Computed values

| Crystal | Symmetry | System | Functional | Remark | Result |
|---|---|---|---|---|---|
| amorphous Al₂O₃ slab with a surface OH density of 7.2 nm⁻² bearing the O-Ru(CO)₃(tmm·H)* species from addition of Ru(tmm)(CO)₃ to O-H* | - | reaction Ru(CO)3(tmm·H)* + H2 → Ru(CO)2(tmm·H)(H2)* + CO, simulation cell cross-section 1.11 nm² | r²SCAN+rVV10 | one patch of a glass that a learned potential made; the precursor's own reaction is doubtful; the saddle covers only part of the step; the saddle may be that of another motion; the slab has a lower form | transition-state Bader charge of the reacting Ru atom 0.98 e; transition-state Bader charge of the reacting C atom 1.20 e |
| RuAl | Pm-3m | Cl migration by the interstitial mechanism, at the highest saddle for diffusion in three dimensions, Cl next to 3 Al and 2 Ru | DFT (r2SCAN) | rough, from a coarse k-mesh | Ω_rel 24.3 Å³ |
| interstitial H in amorphous In-Ga-Zn oxide (In:Ga:Zn = 1:3:2) | - | - | HSE06 (relaxed in HSE06) | a learned potential made the glass; not checked against measurements; in r2SCAN it would probably ionise first at some sites | standard deviation among sites of the lowest barrier to a single H jump between cations, q = -1 0.34 eV |
| H2S adsorbed on bare amorphous InGaZnO4 | - | coverage 0.86 per nm², reacted: split into SH (on Zn) and H (on O), 1 S-H bond opened | ωB97M-V//r²SCAN+rVV10 | not checked against measurements; one small patch, and a learned potential made the glass; other products may be lower | reactive adsorption energy relative to the gas-phase molecule (negative = exothermic) -2.07 eV |
| amorphous indium gallium zinc oxide with an atomic ratio of In:Ga:Zn = 1:1:2 | - | O vacancy holding two H (charge +1; as two H on metals; the missing O was bonded to 1 In and 3 Zn; nearest metals Zn at 1.8 Å, Zn at 2.1 Å, In at 2.1 Å, Zn at 2.6 Å and Zn at 3.5 Å) | hybrid DFT (HSE06) | not checked against measurements; a learned potential made the glass | relative energy referenced to the average of the two adjacent charge states (if positive, not stable at any Fermi level) 2.30 eV |
| the reaction O2* → 2 O* on Ir(111) precovered with 1.2 (EtCp) per nm² | - | 1.61 nm² cell | rev-vdW-DF2 | this method missed its lab check on clean surfaces' barriers; any barrier to entering the layer is left out | transition-state level on the energy profile, with the gas-phase reactant as zero -1.47 eV |
| the gas-phase reaction PtMe2(cod) + H2 → PtHMe(cod) + CH4 | - | cod: 1,5-cyclooctadiene | PBE0-D3(BJ) | not checked against measurements | enthalpy change of the reaction at 298 K -53.5 kJ mol⁻¹; ΔS of reaction at T = 298 K and p = 1 bar 29 J/(mol K) |
| germanium-alloyed ZrO₂ in the tetragonal P42/nmc structure with the solute occupying 12.5% of cation positions and filling one by one the adjacent cation layers stacked along the a axis of the polar cell | - | Zr₂₈Ge₄O₆₄ periodic cell, no epitaxial constraint, relaxed lattice | HSE06 on r²SCAN+rVV10 geometries | not checked against measurements | top of the occupied states relative to that of the polar Pca2_1 phase, anion-aligned -0.08 eV; conduction-band-minimum shift from the polar Pca21 phase's value, anion-aligned 0.37 eV |
| low quartz (silicon(IV) oxide) | - | hydrogen in an interstitial position, charge 0, spin 1/2, about C2 symmetry, nucleus: O with 2 Si at 1.61 Å, 2.31 Å from the atom with the most spin, mean of 2 alike | hybrid DFT (HSE06) | this charge is never the stable one | atomic p spin population ρp (PAW sphere) 0.019 electrons |
| dissociative electron attachment to gas-phase Zn(OH)₂ forming OH⁻ and Zn(OH) | - | - | CCSD(T)//ωB97X-D3(BJ) | not checked against measurements | reaction threshold energy from thermochemistry at 0 K 2.57 eV |
| elemental silicon | - | substitutional gallium impurity next to a lattice vacancy, charge 0, spin 1/2, about Cs symmetry, nucleus: Si with 4 Si at 2.35 to 2.37 Å, 5.95 Å from the atom with the most spin, mean of 2 alike | hybrid DFT (HSE06) | the isotropic part lacks core polarization | ²⁹Si isotropic hyperfine coupling constant -15.7 MHz; ²⁹Si anisotropic hyperfine parameter b (with A∥ = a + 2b) -3.16 MHz |
| amorphous hydrogenated silicon carbide (a-SiC:H) containing 42 at.% hydrogen (Si₄₀C₄₄H₆₀ model) | - | reaction Si-C + HF → Si-F + H-C of one molecule with one Si-C bond, one representative site: d(Si–C) = 1.92 Å, attacked Si neighbors 4 C, leaving C neighbors 2 H + 2 Si, ∠Si–C–X = 103°, 109°, 120° from this bond | r²SCAN on r²SCAN+rVV10 geometries | barely checked against measurements; the glass is a bond-switching model; probably about 0.2 eV too low, to judge by coupled cluster on molecules; the highest of 2 saddles | reaction barrier measured from the free molecule and the empty glass 2.13 eV; barrier height from the molecule's lowest-energy configuration adjacent to the bond 1.56 eV |